1. AgP3O8 (C2/m), Pt substituting for Ag, 1 in 4: vdW-DF-cx theoretical electronic gap between occupied and empty levels 0.000 eV
2. ZnGeO3 (Pnma), Pd substituting for Zn, 1 in 8: DFT-PBEsol theoretical electronic gap between occupied and empty levels 0.251 eV
3. Ge3Sb2Se2Te4 (Cm), neutral Se-on-Sb antisite (site 2 of 2), 33-atom cell: DFT-r2SCAN theoretical electronic gap between occupied and empty levels 0.000 eV
4. ordered Ta<sub>0.5</sub>Nb<sub>0.5</sub>As<sub>0.5</sub>P<sub>0.5</sub> (#1), substitutional Sn impurity at the P site (Sn<sub>P</sub>) (next to 2 Nb and 4 Ta), sublattice concentration 1/12: mBEEF theoretical electronic gap between occupied and empty levels 0.000 eV
5. Ag<sub>2</sub>GeSeTe<sub>2</sub> (#8), substitutional Bi impurity at the Te site (Bi<sub>Te</sub>), sublattice concentration 1/12: DFT-HSE06 theoretical electronic gap between occupied and empty levels 0.000 eV
6. rubidium potassium palladium bromide (RbKPdBr<sub>4</sub>) (#47), substitutional Cl impurity at the Br site (Cl<sub>Br</sub>), sublattice concentration 1/16: rev-vdW-DF2 theoretical electronic gap between occupied and empty levels 1.223 eV
7. Gd2CuS2Te2O14 (P-1), neutral O vacancy (site 7 of 7), 42-atom cell: DFT-HSE06 theoretical electronic gap between occupied and empty levels 3.846 eV, net spin magnetisation per cell 30 μ_B, largest on-site spin moment 6.942 μ_B
8. stannite Cu2HgSiTe4 (I-42m): OFR2 theoretical electronic gap between occupied and empty levels 0.127 eV
9. Nb<sub>2</sub>Sn<sub>3</sub>S<sub>6</sub>Se<sub>4</sub> (#1), substitutional Ta impurity at the Sn site (Ta<sub>Sn</sub>) (next to 4 S and 2 Se), sublattice concentration 1/6: r²SCAN-L theoretical electronic gap between occupied and empty levels 0.000 eV
10. antimony trisulfide, neutral vacancy on the Sb sublattice (V<sub>Sb</sub>) (site 2 of 2) in a sheet, supercell of 30 atoms: DFT-HSE06 (remark: doubtful: a missing or small moment may come from starting with too little spin, or none) theoretical electronic gap between occupied and empty levels 0.000 eV
11. indium vanadate-V, substitutional P impurity at the O site (P<sub>O</sub>) (2-fold site), 12.5% P-doped: mBJ theoretical electronic gap between occupied and empty levels 1.087 eV
12. Cu<sub>2</sub>ZnGeTe<sub>4</sub> (#82): DFT-HSE06 theoretical electronic gap between occupied and empty levels 0.694 eV
13. ordered In<sub>1.5</sub>Ga<sub>1.5</sub>BAs<sub>4</sub> (#6), substitutional Zn impurity at the In site (Zn<sub>In</sub>) (site 1 of 3), sublattice concentration 1/6: AM05 theoretical electronic gap between occupied and empty levels 0.000 eV
14. Zn<sub>3</sub>In<sub>2</sub>Ge<sub>3</sub>N<sub>8</sub> (#6), neutral vacancy on the N sublattice (V<sub>N</sub>) (site 2 of 8), supercell of 32 atoms: DD-r²SCANH theoretical electronic gap between occupied and empty levels 0.000 eV
15. silver aluminum tin selenide (AgAlSnSe<sub>4</sub>) (#74), substitutional P impurity at the Se site (P<sub>Se</sub>) (next to 1 Ag, 2 Al and 1 Sn), sublattice concentration 1/16: SCAN theoretical electronic gap between occupied and empty levels 0.000 eV
16. scrutinyite (lead dioxide), substitutional Nb impurity at the Pb site (Nb<sub>Pb</sub>), 25% Nb-doped: vdW-DF3-opt1 theoretical electronic gap between occupied and empty levels 0.000 eV
17. In6GaAs2Sb5 (Cm), neutral Sb-on-As antisite (next to 1 Ga and 3 In), 42-atom cell: DFT-HSE06 theoretical electronic gap between occupied and empty levels 0.000 eV
18. ordered InP<sub>0.4</sub>Sb<sub>0.6</sub> (#8), substitutional Sn impurity at the In site (Sn<sub>In</sub>) (site 3 of 5), sublattice concentration 1/15: DFT-PBEsol theoretical electronic gap between occupied and empty levels 0.000 eV
19. ZnMoO4 (P2/c), Na substituting for Mo, 1 in 4: DFT-HSE06 theoretical electronic gap between occupied and empty levels 0.196 eV, net spin magnetisation per cell 5 μ_B, largest on-site spin moment 0.918 μ_B
20. AlB<sub>5</sub>P<sub>4</sub>As<sub>2</sub> (#156), neutral vacancy on the As sublattice (V<sub>As</sub>) (3-fold site), supercell of 36 atoms: GFN1-xTB (tight binding) theoretical electronic gap between occupied and empty levels 0.000 eV
21. rubidium lithium lead chloride (RbLiPbCl<sub>6</sub>) (#149), neutral Kr at an interstitial site (Kr<sub>i</sub>), supercell of 27 atoms: DD-RSH-CAM theoretical electronic gap between occupied and empty levels 4.580 eV
22. tin germanide (SnGe<sub>5</sub>) (#8), substitutional As impurity at the Sn site (As<sub>Sn</sub>), sublattice concentration 1/6: r²SCAN+D3(BJ) theoretical electronic gap between occupied and empty levels 0.000 eV
23. lithium scandium bismuth oxide (LiSc<sub>2</sub>BiO<sub>6</sub>) (#146), neutral Cu at an interstitial site (Cu<sub>i</sub>), supercell of 40 atoms: DFT-PBEsol theoretical electronic gap between occupied and empty levels 0.450 eV
24. gamma-Ge3N4 (Fd-3m), Cl substituting for N, 6.25% Cl: TASK theoretical electronic gap between occupied and empty levels 0.420 eV
25. Ge<sub>3</sub>Si<sub>11</sub> (#8), substitutional Mg impurity at the Si site (Mg<sub>Si</sub>) (site 4 of 11), 9.09% Mg-doped: TASK theoretical electronic gap between occupied and empty levels 0.000 eV
26. iron trigallide (#136), substitutional Ta impurity at the Fe site (Ta<sub>Fe</sub>), sublattice concentration 1/8: DFT-r2SCAN (remark: doubtful) theoretical electronic gap between occupied and empty levels 0.114 eV
27. MgGeAs2 (I-42d), Co substituting for Mg, 1 in 8: DFT-PBEsol theoretical electronic gap between occupied and empty levels 0.000 eV
28. UNi5 (F-43m): DFT-HSE06 theoretical electronic gap between occupied and empty levels 0.000 eV
29. mercury telluride (#216), substitutional Sb impurity at the Hg site (Sb<sub>Hg</sub>), 12.5% Sb-doped: DFT-PBEsol theoretical electronic gap between occupied and empty levels 0.000 eV
30. ordered CdS<sub>0.375</sub>Se<sub>0.625</sub> (#156), substitutional Br impurity at the Se site (Br<sub>Se</sub>) (site 2 of 5), sublattice concentration 1/15: r²SCAN+rVV10 theoretical electronic gap between occupied and empty levels 0.000 eV
31. CuB2SnO6 (P-1): B1WC theoretical electronic gap between occupied and empty levels 3.003 eV, largest on-site spin moment 0.740 μ_B
32. cubic strontium disilicide, substitutional Ge impurity at the Si site (Ge<sub>Si</sub>), sublattice concentration 1/16: DFT-PBEsol theoretical electronic gap between occupied and empty levels 0.000 eV